Formula	Space group	Theory	Remark	Result
H1 O3 P1 Sn1	Cc	r2SCAN+rVV10 and r2SCAN	signs depend on the cell's orientation	piezoelectric strain coefficient (d31) 3.7 pC/N; piezoelectric strain coefficient (d32) 5.5 pC/N; piezoelectric strain coefficient (d33) 18.7 pC/N; piezoelectric strain coefficient (d35) 17.1 pC/N
Sr$_2$B$_5$O$_9$(OH)·H$_2$O	P1	r2SCAN	signs depend on the cell's orientation	piezoelectric strain coefficient (d11) 3.1 pC/N; piezoelectric strain coefficient (d12) -0.8 pC/N; piezoelectric strain coefficient (d13) 0.1 pC/N; piezoelectric strain coefficient (d14) 0.9 pC/N; piezoelectric strain coefficient (d15) 3.5 pC/N; piezoelectric strain coefficient (d16) -3.3 pC/N